With r2SCAN meta-GGA, we obtain for NbGeO4 (Cmmm, orthorhombic) ((001) plane strained biaxially by +2%) a longest distance from Nb to its first shell of neighbours of 2.061 Å and a strain normal to the (001) plane of -1.402 %.
With r2SCAN meta-GGA, we obtain for Pd4NbTa (Cmmm, orthorhombic) ((001) plane strained biaxially by -2%) a longest distance from Nb to its first shell of neighbours of 2.774 Å and a strain normal to the (001) plane of 1.379 %.